First-principles data

formula, space group, system, theory, remark, defect formation energy [eV]
ScHfN2, P63/mmc, "neutral B interstitial, 32-atom cell, from the pure elements", r2SCAN+SOC, doubtful: it includes the strain energy of another functional's geometry, 3.77
ScTi4Rh5, "P4/mmm, no. 123", "Ti_Rh^{0} (site 2 of 3), 40-atom simulation cell, with respect to the elemental phases", r²SCAN, -, 2.05
La5SnGe2, Fmmm, "neutral Ge vacancy, 32-atom cell, from the pure elements", LDA, doubtful: it includes the strain energy of another functional's geometry, 2.77
HfTiFe2Ir2Ga2, "P-4m2, no. 115", "Hf_Ti^{0}, 32-atom simulation cell, with respect to the elemental phases", r²SCAN, -, 0.33